First-principles data

[derived from the RPA on the spins' coupling (on r²SCAN+U's orbitals)] triclinic AlFe₃Ca₃NaSi₈O₂₄ (No. 1) (remark: too small to rank the orders): absolute difference in energy between parallel spins and the best other order by the RPA = 0.4 meV per magnetic atom
[derived from the RPA on the spins' coupling (on r²SCAN+U's orbitals)] CsCoO2 (Cmce): absolute difference in energy between parallel spins and the best other order by the RPA = 175 meV per magnetic atom
[derived from the RPA on the spins' coupling (on r²SCAN+U's orbitals)] B-site ordered inverse spinel nickel ferrite (No. 91): absolute difference in energy between parallel spins and the best other order by the RPA = 205 meV per magnetic atom
[derived from the RPA on the spins' coupling (on r²SCAN+U's orbitals)] orthorhombic barium manganese fluoride (BaMnF₅) (No. 19) (remark: too small to rank the orders): absolute difference in energy between parallel spins and the best other order by the RPA = 0.6 meV per magnetic atom